Computed values

With r2SCAN+U shifted to the HSE06 gap, we obtain for monoclinic strontium iron tantalum oxide (Sr2FeTaO6) (P2_1/c) a refractive index at long wavelengths of 2.10, an electronic permittivity of 4.40, a refractive index at 589 nm of 2.16, a birefringence at long wavelengths of 0.009, a birefringence at 589 nm of 0.009 and a Abbe number of 22. Calculations on monoclinic calcium scandium plutonium nitride (Ca2ScPuN4) (P2/m) with r2SCAN shifted to the HSE06 gap yield a refractive index at long wavelengths of 2.73, an electronic permittivity of 7.46, a refractive index at 589 nm of 3.14, a birefringence at long wavelengths of 0.450, a birefringence at 589 nm of 0.714 and an onset of direct absorption at 1 per μm of 1.89 eV. With r2SCAN+U shifted to the HSE06 gap, we obtain for triclinic lithium cobalt manganese oxide (Li5Co2MnO8) (P1) a refractive index at long wavelengths of 2.33, an electronic permittivity of 5.42, a refractive index at 589 nm of 2.49, a birefringence at long wavelengths of 0.238, a birefringence at 589 nm of 0.311 and a Abbe number of 9.2. With r2SCAN+U shifted to the HSE06 gap, we obtain for orthorhombic SrV2O(PO4)2 (Pnma) a refractive index at long wavelengths of 1.77, an electronic permittivity of 3.15, a refractive index at 589 nm of 1.81, a birefringence at long wavelengths of 0.025, a birefringence at 589 nm of 0.023 and an onset of direct absorption at 1 per μm of 3.27 eV. Calculations on Rb3CuMg2Br9 (C2/m) with r2SCAN+rVV10 shifted to the HSE06 gap yield a refractive index at long wavelengths of 1.97, an electronic permittivity of 3.88, a refractive index at 589 nm of 2.13, a birefringence at long wavelengths of 0.106, a birefringence at 589 nm of 0.781 and an onset of direct absorption at 1 per μm of 1.55 eV. Calculations on orthorhombic rubidium thallium palladium chloride (RbTlPdCl4) (Pmmm) with r2SCAN+rVV10 shifted to the HSE06 gap yield a refractive index at long wavelengths of 1.85, an electronic permittivity of 3.41, a refractive index at 589 nm of 1.90, a birefringence at long wavelengths of 0.175, a birefringence at 589 nm of 0.206 and a Abbe number of 23. Calculations on monoclinic MnH2I2 (C2/m) with r2SCAN+U+rVV10 shifted to the HSE06 gap yield a refractive index at long wavelengths of 1.94, an electronic permittivity of 3.77, a refractive index at 589 nm of 2.00, a birefringence at long wavelengths of 0.090, a birefringence at 589 nm of 0.107 and a Abbe number of 22. Calculations on SnW3(PO4)6 (P1) with r2SCAN+U shifted to the HSE06 gap yield a refractive index at long wavelengths of 1.87, an electronic permittivity of 3.48, a refractive index at 589 nm of 1.75, a birefringence at long wavelengths of 0.063, a birefringence at 589 nm of 0.126 and an onset of direct absorption at 1 per μm of 1.27 eV.